DFT results

Q: What does harmonic transition-state theory on RPBE//rev-vdW-DF2 give for the reaction Ru(Me-amd)(CO)2* → Ru(Me-amd)(CO)* + CO* on Ru(0001) (Me-amd: N,N'-dimethylacetamidinate)?
A: The 200 °C forward rate constant, log10(k/s⁻¹) is 9.9, the 300 °C forward rate constant, log10(k/s⁻¹) is 10.5, the 400 °C forward rate constant, log10(k/s⁻¹) is 10.9 and the log10 of the reverse rate constant in s⁻¹ at 300 °C, per site at unit coverages is 3.8.

Task: estimate the harmonic transition-state theory on RPBE//rev-vdW-DF2 result for the reaction Al(CH3)2* + IrCl(CO)3* → Al(CH3)2Cl* + Ir(CO)3* on Al/Ir-terminated IrAl(110).
Answer: log10 of the forward rate constant in site⁻¹ s⁻¹ at 200 °C and unit coverages 10.6, log10 of the forward rate constant in site⁻¹ s⁻¹ at 300 °C and unit coverages 11.1, log10 of the forward rate constant in site⁻¹ s⁻¹ at 400 °C and unit coverages 11.4 and log10 of the reverse rate constant in s⁻¹ at 300 °C, per site at unit coverages 1.5

Task: estimate the harmonic transition-state theory on r2SCAN+rVV10//rev-vdW-DF2 result for the reaction SiN(CH3)2* → N(CH3)2* + Si* on Si-terminated C54-TiSi2(111) (remark: the same calculation in rev-vdW-DF2 missed its lab check on barriers; the surface itself rearranges).
Answer: 200 °C forward rate constant, log10(k/s⁻¹) 7.4, 300 °C forward rate constant, log10(k/s⁻¹) 8.2, 400 °C forward rate constant, log10(k/s⁻¹) 8.8 and log10 of the reverse rate constant in s⁻¹ at 300 °C, per site at unit coverages 7.4

Task: estimate the harmonic transition-state theory on RPBE//rev-vdW-DF2 result for the reaction Mo(CH3NCH2)* → Mo* + CH3NCH2* on Si-terminated hexagonal MoSi2(10-11) (remark: the surface itself rearranges).
Answer: 200 °C forward rate constant, log10(k/s⁻¹) -0.9, 300 °C forward rate constant, log10(k/s⁻¹) 1.4, 400 °C forward rate constant, log10(k/s⁻¹) 3.0 and log10 of the reverse rate constant in s⁻¹ at 300 °C, per site at unit coverages 6.4

Q: What does harmonic transition-state theory on optB88-vdW//rev-vdW-DF2 give for the decomposition of surface-bound CH₃C(O)₂CHC(C)O to surface-bound CH₃C(O)₂CC(C)O and hydrogen adatom on Mo(110) (remark: the same calculation in rev-vdW-DF2 missed its lab check on barriers)?
A: The 200 °C forward rate constant, log10(k/s⁻¹) is -0.1, the 300 °C forward rate constant, log10(k/s⁻¹) is 2.3, the 400 °C forward rate constant, log10(k/s⁻¹) is 4.0 and the log10 of the reverse rate constant in s⁻¹ at 300 °C, per site at unit coverages is 3.4.

Task: estimate the harmonic transition-state theory on optB88-vdW//rev-vdW-DF2 result for the reaction Ir(Cp)* + H* → Ir* + CpH* on Si-terminated IrSi(011) (axes b < a < c) (remark: the same calculation in rev-vdW-DF2 missed its lab check on barriers; only an estimate, as no saddle converged).
Answer: log10 of the forward rate constant in site⁻¹ s⁻¹ at 200 °C and unit coverages -12.3, log10 of the forward rate constant in site⁻¹ s⁻¹ at 300 °C and unit coverages -8.2, log10 of the forward rate constant in site⁻¹ s⁻¹ at 400 °C and unit coverages -5.3 and log10 of the reverse rate constant in s⁻¹ at 300 °C, per site at unit coverages 1.0

Q: What does harmonic transition-state theory on RPBE//rev-vdW-DF2 give for Mo(CO)(a) → Mo(a) + CO(a) on the Mo₅Si₃(110) surface terminated by Si?
A: The 200 °C forward rate constant, log10(k/s⁻¹) is -0.9, the 300 °C forward rate constant, log10(k/s⁻¹) is 1.6, the 400 °C forward rate constant, log10(k/s⁻¹) is 3.4 and the log10 of the reverse rate constant in s⁻¹ at 300 °C, per site at unit coverages is 6.2.

Task: estimate the harmonic transition-state theory on rev-vdW-DF2 result for the reaction W(C2H5)F3* → W(C2H5)F2* + F* on W(110) (remark: this method missed its lab check on barriers).
Answer: 200 °C forward rate constant, log10(k/s⁻¹) 5.6, 300 °C forward rate constant, log10(k/s⁻¹) 6.9, 400 °C forward rate constant, log10(k/s⁻¹) 7.9 and log10 of the reverse rate constant in s⁻¹ at 300 °C, per site at unit coverages 4.9